Computed values

Task: estimate the transition-state theory with Eckart tunneling on PBE0-D3(BJ)//ωB97X-D3(BJ) result for the gas-phase ligand-exchange reaction WH2F4 + SiH4 → WH3F3 + SiH3F (remark: not checked against measurements; a structure keeps a stray imaginary mode).
Answer: log10 of the rate constant in cm³ molecule⁻¹ s⁻¹ (100 °C, high-pressure limit) -16.1, log10 of the rate constant in cm³ molecule⁻¹ s⁻¹ (200 °C, high-pressure limit) -15.5, log10 of the rate constant in cm³ molecule⁻¹ s⁻¹ (300 °C, high-pressure limit) -15.1 and log10 of the rate constant in cm³ molecule⁻¹ s⁻¹ (400 °C, high-pressure limit) -14.8

Task: estimate the rev-vdW-DF2 result for the reaction CpH* → (Cp)* + H* on Rh(100) (remark: this method missed its lab check).
Answer: activation barrier from the adsorbed reactant 0.19 eV and energy of the transition state relative to the gas-phase reactant -2.45 eV

Task: estimate the GGA-PBEsol result for monolayer CuInP2Se6 in the CuInP2S6 structure (at +2% biaxial strain, in a form with the mobile ion in the middle plane, moved towards the phosphorus, on the polar form's lattice) (remark: not checked against measurements).
Answer: energy relative to the polar form 104.52 meV per 10-atom cell

Task: estimate the HSE06 ΔSCF on r2SCAN+rVV10 geometries result for a Cl atom (in Cl3Zr; bonded to Zr; one of 2 alike) of the adsorbed product of the step ZrCl4 → ZrCl3* + Cl* on bare Ge(100) in the p(2×2) buckled-dimer reconstruction (coverage 0.78 per nm²) (remark: its lab check passed, but had no case like this; the product may have lower forms).
Answer: core-level Cl 2p3/2 binding energy (from the vacuum level of the adsorbate-free surface, calibrated to one measured line) 203.05 eV

Task: estimate the GGA-PBEsol result for Y randomly substituted for Al in Al3Y (space group #194) (6.2 per 100 lattice sites, or 8% of the Al sites).
Answer: density of states at the Fermi level 0.48 states/(eV atom)

Task: estimate the r2SCAN+rVV10 result for the band of the skeletal bend at CH bonded to two C and O (mixed with the skeletal bend at Hf bonded to five O; rock of CH3 bonded to C; the higher in wavenumber of 2 such; 4 modes per cell) at the reacting site after the step O-H* + Hf(OiPr)4 → O-Hf(OiPr)3* + iPrOH on (101)-oriented alpha-cristobalite SiO2 with 4.9 Q3 Si-OH surface sites per nm² (1.6 nm² cell) (remark: such values missed their lab check in r2SCAN+rVV10; the product may have lower forms).
Answer: harmonic wavenumber of the band's lowest mode 438 cm-1, harmonic wavenumber of the band's highest mode 481 cm-1, harmonic wavenumber (as seen by a field normal to the surface) 470 cm-1 and harmonic wavenumber (as seen by a field parallel to the surface) 464 cm-1

Q: What does r2SCAN on HSE06 geometries give for Sn on C's site next to a vacancy of C in C (space group Fd-3m) (charge +1, spin 1/2, about C2h symmetry, nucleus: C with 4 C at 1.52 to 1.55 Å, 2.41 Å from the atom with the most spin, mean of 4 alike) (remark: in a test radical the isotropic part was over 25% off the all-electron value)?
A: The isotropic ¹³C hyperfine coupling a is 10.2 MHz and the axial ¹³C hyperfine coupling b (A∥ = a + 2b) is 2.60 MHz.

Task: estimate the r2SCAN+rVV10 result for the band of the symmetric C-H stretch of CH3 bonded to C (2 modes per cell) at the reacting site after the step Cu(acac)2 → Cu(acac)* + acac* on bare (0001)-oriented Ru (1.0 nm² cell) (remark: such values missed their lab check in r2SCAN+rVV10; the product may have lower forms).
Answer: harmonic wavenumber (intensity-weighted mean) 3011 cm-1, anharmonic wavenumber (Morse estimate) 2883 cm-1 and harmonic wavenumber with D in place of H 2164 cm-1

Task: estimate the r2SCAN ΔSCF on r2SCAN+rVV10 geometries result for a surface Si atom (bonded to H and 2 Si, and to O of the adsorbate; 0.2 Å above the adsorbate-free surface's top heavy atom; one of 2 alike) beside reacted N2O (split into N2 (with no bond to the surface) and O (on Si)) on fully H-covered Si(110) (one terminal H per top Si) (coverage 0.80 per nm²) (remark: other products may be lower).
Answer: core-level Si 2p3/2 binding energy (from the vacuum level of the adsorbate-free surface, calibrated to one measured line) 104.92 eV, core-level Si 2p3/2 binding-energy shift (relative to the substrate's own line) 1.03 eV, initial-state part of the Si 2p3/2 shift (relative to the substrate's own line) 0.36 eV and final-state (screening) part of the Si 2p3/2 shift (relative to the substrate's own line) 0.67 eV

Q: What does r2SCAN ΔSCF on r2SCAN+rVV10 geometries give for a surface Sn atom (bonded to 5 O, and to O of the adsorbate; 1.5 Å below the adsorbate-free surface's top heavy atom; one of 2 alike) beside reacted HCOOH (split into CHO2 (on Sn) and H (on O)) on bare rutile-phase SnO2 (110) substrate (coverage 0.78 per nm²) (remark: its lab check passed, but had no case like this; its calibration, in a metal, may not carry over; other products may be lower)?
A: The core-level Sn 3d5/2 binding energy (from the vacuum level of the adsorbate-free surface, calibrated to one measured line) is 493.37 eV.

Task: estimate the CCSD(T)//ωB97X-D3(BJ) result for gaseous ZrCp(NMe2) (name: (cyclopentadienyl)(dimethylamido)zirconium) (remark: not checked against measurements; a ground state's spin is unsure).
Answer: adiabatic electron affinity 0.33 eV and anion vertical detachment energy 0.34 eV

Task: estimate the rev-vdW-DF2//r2SCAN+rVV10 result for SiH2Cl2 on an initially clean TiO2(001) surface, anatase polymorph (coverage 0.78 per nm², intact) (remark: not checked against measurements; partly dissociated, with a bond stretched by over 18%; the real surface's reconstruction is left out; the surface is metastable, as it has a lower form; at best metastable, as a reacted form is lower in r2SCAN+rVV10).
Answer: adsorption energy (negative if bound) -1.63 eV

Q: What does r²SCAN give for a Ca_Si center in TiSi2 (space group #63) (the lowest of the inequivalent sites)?
A: The Bader charge of Ca is 1.03 e, the magnetic moment of Ca is 0 μB, the relaxation volume is 16.0 Å³, the shortest Ca-Si distance is 2.72 Å and the shortest Ca-Ti distance is 2.72 Å.

Q: What does r²SCAN give for aluminum-doped ZnSe (F-43m) with a dopant concentration of 3.4×10²⁰ atoms/cm³ (1.56% of the zinc replaced) (periodic array of neutral dopants, at the undoped r2SCAN lattice, no spin-orbit coupling) (remark: the same calculation in HSE06 missed its lab check)?
A: The rise of the absorption edge (undoped host with as many electrons in rigid bands) is 0.953 eV, the optical effective mass (undoped host with as many electrons in rigid bands) is 0.300 m_e and the unscreened plasma energy (undoped host with as many electrons in rigid bands) is 1.26 eV.

Task: estimate the LAK on r2SCAN geometries result for a Ga atom (bonded to 5 O at 1.83 to 2.20 Å) in amorphous InGaZnO_x (In/Ga/Zn molar ratio 1/3/6) (defect-free, quenched sample 5) (remark: such values missed their lab check; a learned potential made the glass).
Answer: quadrupole coupling C_Q of ⁷¹Ga 28.2 MHz

Q: What does HSE06 ΔSCF give for an In atom (bonded to 6 O at 2.03 to 2.27 Å; bonded to the added O; 4.6 Å into the amorphous InGaZnO4 from the interface) at interstitial O (charge -2; 3.6 Å into the amorphous InGaZnO4 from the interface) in a stack of amorphous InGaZnO4 with an amorphous SiO2 overlayer (remark: atoms' shifts narrowly missed their lab check; one small model of the interface; includes a wider rearrangement of the stack)?
A: The core-level In 3d binding-energy shift (relative to the same atom without the defect) is -0.95 eV.

Task: estimate the r2SCAN+rVV10 result for o-ZrO2 (Pca2₁, polar) ((101) film at +3% biaxial strain, uniform polarization reversal with the polar and spacer layers swapping roles).
Answer: volume per cation site (at the transition state) 34.94 Å³ and computed band gap (at the transition state) 4.49 eV

Q: What does LC-ωPBE-D3(BJ)/SMD//B3LYP-D4 give for the reaction Si(OH)3-SiF3 + F⁻ (Si-Si cleavage, aqueous, Si cluster model) (3 further explicit waters, etchant at 1 mol/L, associative path) (remark: this method missed its lab check; the change with temperature is unreliable)?
A: The log10 of the Eyring rate per bond in s⁻¹ (80 °C, 1 mol/L of etchant) is 6.2.

Task: estimate the r²SCAN result for an O atom (bonded to 3 Ga; 3.46 Å from the defect) at an O vacancy (charge +2; the missing O was bonded to 4 Ga; nearest metals Ga at 2.1 Å, Ga at 2.2 Å, Ga at 2.3 Å, Ga at 2.5 Å and Ga at 3.4 Å) in am-Ga2O3 (remark: such values missed their lab check; a learned potential made the glass).
Answer: quadrupole coupling C_Q of ¹⁷O 5.93 MHz and field-gradient asymmetry η 0.24

Task: estimate the G0W0@ωB97X-D3(BJ)//ωB97X-D3(BJ) result for gaseous Cu(acac)(N2) (name: (acetylacetonato)(dinitrogen)copper) (remark: not checked against measurements).
Answer: binding energy of occupied level 25 (counted from the highest, with levels of like energy grouped) 31.0 eV and binding energy of occupied level 26 (counted from the highest, with levels of like energy grouped) 35.6 eV

Q: What does r2SCAN molecular dynamics give for one impact of a neutral 15 eV Ar atom on surface-chlorinated monoclinic HfO2(-111), Cl coverage 2.3 terminal + 6.9 bridging per nm² (incident along the normal, aimed at a point 0.1 Å from the highest atom, which is Cl, on a line that passes 0.07 Å from Cl 2.1 Å above the top and 0.70 Å from Hf 0.2 Å below the top, slab at 0 K, at the moment of the greatest force on the projectile) (remark: the total energy wasn't well conserved; one trajectory, not a mean)?
A: The kinetic energy of the projectile is 3.06 eV.

Task: estimate the r2SCAN+rVV10 result for tetragonal (P42/nmc) HfO2 with Nd on 6.25% of the cation sites and compensating vacancies on 1.56% of the O sites (clamped to the polar phase's (001) plane at 0% biaxial strain, in its own lowest orientation, one quasi-random Hf30Nd2O63 cell) (remark: the tetragonal cell is distorted, and is tetragonal only on average).
Answer: density 10.207 g/cm³ and effective polar phonon frequency 248 cm-1

Task: estimate the r2SCAN+rVV10 result for a freestanding (001)-oriented tetragonal Hf0.5Zr0.5O2 (P42/nmc) thin film with a thickness of 6 cation layers (indexed on a 3.6 × 3.6 × 5.2 Å cell, Hf and Zr in alternate planes, with 4 H2O taken up on each face per 26 Å² cell) (remark: not checked against measurements; it may have no barrier to the lower form; some molecules are loosely bound and turn easily; sensitive to the arrangement of H; only metastable).
Answer: effective coordination number in cation layer 1 (counted from the face with the higher vacuum level) 6.6, effective coordination number in cation layer 2 (counted from the face with the higher vacuum level) 6.7, effective coordination number in cation layer 3 (counted from the face with the higher vacuum level) 6.7, effective coordination number in cation layer 4 (counted from the face with the higher vacuum level) 6.7, effective coordination number in cation layer 5 (counted from the face with the higher vacuum level) 6.7 and effective coordination number in cation layer 6 (counted from the face with the higher vacuum level) 6.7

Q: What does LAK on r2SCAN geometries give for a Ga atom (bonded to 5 O; to 4 O without the defect; 3.20 Å from the defect) at an O vacancy (charge +2; the missing O was bonded to 1 In and 2 Ga; nearest metals Ga at 1.8 Å, In at 1.9 Å, Ga at 2.9 Å, Ga at 3.2 Å and In at 3.7 Å) in non-crystalline In-Ga oxide of metal composition In:Ga = 1:1 (remark: such values missed their lab check; a learned potential made the glass)?
A: The quadrupole coupling C_Q of ⁷¹Ga is 14.8 MHz.